DFT results

Within RPBE//rev-vdW-DF2, WOCl4* + SiI3* → WOCl3* + SiClI3* on tetragonal WSi2(112) (Si termination) (remark: this method puts whole depositions too far uphill; the surface itself rearranges; an adsorbate has partly split) is found to have a reaction energy relative to isolated adsorbed species, without coadsorbate interactions of 0.37 eV. The reaction PH2* → PH* + H* (decomposition of an adsorbed fragment; the group's H moves to a surface Si atom that is two bonds from its site, and its P atom bonds to a surface Si atom that is bonded to its site) at the two atoms of one dimer (Si-PH2 and Si-H) on otherwise clean Si(001)-2×1, strained by +1.5% in its plane (2.44 nm² cell) was studied in r2SCAN+rVV10 (remark: not checked against measurements; a bare dimer is flat rather than buckled in some state; on this stretched face a flat dimer may be lower), where its ΔrE equals -0.26 eV and its ΔEr to the product at the lowest-energy site found equals -0.63 eV. Within optB88-vdW//r2SCAN+rVV10, the reaction O-H* + MoCl5 → O-MoCl4* + HCl at a full inhibitor layer of (dimethylamino)trimethylsilane (bound by SiMe3(NMe2) + H* → SiC3H9* + C2H7N; 2.7 per nm²) on amorphous WO3 with 4.1 OH/nm² (model of the native oxide on W) (simulation cell cross-section 1.46 nm²) (remark: not checked against measurements; a product has no bond to the surface, and might desorb; a surface atom is drawn up, over an unknown barrier; its electronic state is in doubt; may be too low, as electrons probably enter the slab's coarsely sampled conduction band; one patch of a glass that a learned potential made) is found to have an adsorbed-product state energy with respect to the isolated reactants of -0.57 eV. Within RPBE//rev-vdW-DF2, the reaction RhCl(CO)2* + H* → Rh(CO)2* + HCl* on Rh(111) (remark: this method puts whole depositions too far uphill) is found to have a reaction energy relative to isolated adsorbed species, without coadsorbate interactions of 1.20 eV. Within HSE06-D3(BJ)//r2SCAN+rVV10, the reaction H* + H* → H2(g) (recombinative desorption) at the two atoms of one dimer (Si-H and Si-H) on otherwise clean Si0.75Ge0.25(001)-2×1 (2.41 nm² cell) (remark: not checked against measurements; one random arrangement of the alloy) is found to have a reaction energy including product desorption of 1.98 eV, a reaction energy with products still adsorbed of 1.89 eV and an energy cost of desorbing the gaseous product from the surface of 0.09 eV. The reaction Mo(NtBu)2(NMe2)2 → Mo(NtBu)2(NMe2)* + NMe2* (Mo(NtBu)2(NMe2)2 = bis(tert-butylimido)bis(dimethylamido)molybdenum) at a full inhibitor layer of acetylacetone (enol) (bound by Hacac → C5H7O2* + ½ H2; 2.7 per nm²), less one molecule per cell, on pristine W(110) (simulation cell cross-section 1.48 nm²) was studied in optB88-vdW//r2SCAN+rVV10 (remark: not checked against measurements; a product has no bond to the surface, and might desorb), where its adsorbed-product state energy with respect to the isolated reactants equals -0.48 eV. Within rev-vdW-DF2//r2SCAN+rVV10, the reaction MoO2Cl2 → MoO2Cl* + Cl* on amorphous TiO2 with 4.1 OH per nm² (1.46 nm² cell) (remark: not checked against measurements; one patch of a glass that a learned potential made) is found to have an adsorbed-product state energy with respect to the isolated reactants of -0.74 eV. The reaction O-H* + MoO2Cl2 → O-MoO2Cl* + HCl at a full inhibitor layer of hexamethyldisilazane (bound by SiMe3(NHSiMe3) + H* → SiC3H9* + SiC3H11N; 2.7 per nm²) on non-crystalline Al2O3 with 7.2 surface OH groups per square nanometer (simulation cell cross-section 1.11 nm²) was studied in r2SCAN+rVV10 (remark: not checked against measurements; one patch of a glass that a learned potential made; the slab has a lower form), where its ΔEr for non-interacting reactants going to non-interacting products equals 0.27 eV. Within RPBE//rev-vdW-DF2, CH2(a) → CH(a) + H(a) on the Ru(0001) facet (remark: not checked against measurements) is found to have a reaction energy relative to isolated adsorbed species, without coadsorbate interactions of -0.55 eV. Within r2SCAN+rVV10//rev-vdW-DF2, CH* ⟶ C* + H* on CoSi2(111) with Si termination (remark: not checked against measurements; the surface itself rearranges) is found to have a reaction energy relative to isolated adsorbed species, without coadsorbate interactions of 0.60 eV. C2H6* → C2H5* + H* on C49 TiSi2(021) (Si-terminated, a < c < b setting) was studied in rev-vdW-DF2 (remark: not checked against measurements), where its reaction energy relative to isolated adsorbed species, without coadsorbate interactions equals -0.53 eV. Within RPBE//rev-vdW-DF2, the decomposition SiH2Cl2* → SiH2Cl* + Cl* over Si-terminated IrSi(011), indexed with b < a < c (remark: not checked against measurements) is found to have a reaction energy relative to isolated adsorbed species, without coadsorbate interactions of -1.56 eV. Within r2SCAN+rVV10//rev-vdW-DF2, the reaction Mo(C2H4)I3* → MoI3* + C2H4* on Mo(110) (remark: this method puts whole depositions too far uphill; a bond is so stretched that an adsorbate may be little more than its pieces) is found to have a reaction energy relative to isolated adsorbed species, without coadsorbate interactions of -0.32 eV. the surface reaction Mo(NH)F(ads) → MoNF(ads) + H(ads) on the Mo/N-terminated (001) plane of β-Mo2N was studied in r2SCAN+rVV10//rev-vdW-DF2 (remark: this method puts whole depositions too far uphill), where its reaction energy relative to isolated adsorbed species, without coadsorbate interactions equals 0.20 eV. Within r2SCAN+rVV10//rev-vdW-DF2, SiH3SiH2SiH2* dissociation to SiH2SiH2* + SiH3* on NbSi2(10-12)-Si (remark: not checked against measurements; an adsorbate has partly split) is found to have a reaction energy relative to isolated adsorbed species, without coadsorbate interactions of -0.85 eV. the reaction Zn(hfac)* → Zn* + hfac* on Ir(111) (hfac: hexafluoroacetylacetonate) was studied in RPBE//rev-vdW-DF2 (remark: this method puts whole depositions too far uphill), where its reaction energy relative to isolated adsorbed species, without coadsorbate interactions equals 0.62 eV. The reaction 2 Sb (top layer) → Sb2(g) + a dimer vacancy (desorption of a group V dimer) at the two atoms of one dimer (bare Sb and bare Sb) on adsorbate-free Si(001)-(2×1) strained biaxially by +3.0% in the surface plane (periodic surface cell, 2.51 nm²) was studied in r2SCAN+rVV10 (remark: not checked against measurements), where its reaction energy including product desorption equals 5.93 eV. Within RPBE//r2SCAN+rVV10, the reaction C2H4(g) → C2H4* (addition to dangling bonds; one C atom bonds to each site) at two neighbouring top atoms (bare Si and bare Si) on otherwise H-saturated 4H-SiC(0001) (periodic surface cell, 0.98 nm²) (remark: not checked against measurements; its electronic state is in doubt) is found to have a reaction energy with the separated reactants as the zero of energy, to the product of -3.01 eV. The reaction Si-C + H2 → Si-H + H-C of one molecule with one Si-C bond in amorphous silicon oxycarbide with 9% C and no H (modelled as Si42C10O64) (at one 2.05 Å bond picked for a low transition state, with the attacked Si bonded to 2 O and 2 C, and the leaving C to 4 Si at angles of 100°, 101° and 113° to the bond) was studied in rev-vdW-DF2 on r2SCAN+rVV10 geometries (remark: the same calculation in r2SCAN+rVV10 missed its lab check on reaction energies; the glass is a bond-switching model), where its E(product) − E(empty glass) − E(free molecule) equals -0.01 eV. Within r2SCAN+rVV10//rev-vdW-DF2, the reaction Al(C2H5)Cl* → Al(C2H5)* + Cl* on Al/Sc-terminated Al3Sc(111) (remark: this method puts whole depositions too far uphill) is found to have a reaction energy relative to isolated adsorbed species, without coadsorbate interactions of 0.00 eV. The reaction N-H* + Ge2H6 → N-GeH2(GeH3)* + H2 on a-Si3N4 surface bearing 4.3 NH2 groups and 4.3 NH groups per nm² (simulation cell cross-section 1.16 nm²) was studied in r2SCAN+rVV10 (remark: not checked against measurements; its edge-sharing tetrahedra may be unusually reactive; one patch of a glass that a learned potential made; the slab has a lower form), where its adsorbed-product state energy with respect to the isolated reactants equals -0.15 eV, its ΔEr for non-interacting reactants going to non-interacting products equals -0.04 eV and its reaction energy for desorption of the gaseous product equals 0.11 eV. The reaction hexyne → C6H10* (in which its C bonds to the surface's O; hexyne = 3-hexyne) on hydroxylated monoclinic ZrO2(-111) with 4.5 bridging OH nm⁻² (simulation cell cross-section 1.33 nm²) was studied in optB88-vdW//r2SCAN+rVV10 (remark: not checked against measurements), where its adsorbed-product state energy with respect to the isolated reactants equals -0.40 eV. Within r2SCAN+rVV10//rev-vdW-DF2, HCOOH(a) → HCOO(a) + H(a) on the Ni(111) facet (remark: not checked against measurements) is found to have a reaction energy relative to isolated adsorbed species, without coadsorbate interactions of -1.00 eV. the surface reaction AlH(N(CH3)2)(ads) → AlH(ads) + N(CH3)2(ads) on Al3Ta(110) with Al termination was studied in RPBE//rev-vdW-DF2 (remark: this method puts whole depositions too far uphill), where its reaction energy relative to isolated adsorbed species, without coadsorbate interactions equals 0.47 eV.